Calculated properties

La2Ni15In2 in R-3m
functional: r²SCAN
shortest Ni–Ni distance: 2.44 Å
Ni–In nearest-neighbor distance: 2.57 Å
La–Ni nearest-neighbor distance: 2.96 Å

Ti5Co6Pd in Cmmm
functional: r²SCAN
Ti–Co nearest-neighbor distance: 2.50 Å
Co–Pd nearest-neighbor distance: 2.64 Å

Cs3Ho3US8 in R-3m
functional: r²SCAN+rVV10
U–S nearest-neighbor distance: 2.72 Å
Ho–S nearest-neighbor distance: 2.73 Å
Cs–S nearest-neighbor distance: 3.48 Å

Ti3Ni2Al in Pmc21
functional: r²SCAN
Ti–Ni nearest-neighbor distance: 2.34 Å
Ni–Al nearest-neighbor distance: 2.50 Å